Calculated properties

| crystal | space group | functional | largest altermagnetic splitting between spin-up and spin-down bands [eV] | average altermagnetic spin splitting [eV] | energy of the lowest non-altermagnetic order relative to the lowest altermagnetic order [meV per magnetic atom] |
|---|---|---|---|---|---|
| hematite (ferric oxide) | - | r²SCAN+U | 0.42 | 0.070 | 69.9 |
| copper metasilicate | Pnma | r²SCAN+U | 0.18 | 0.024 | 1.6 |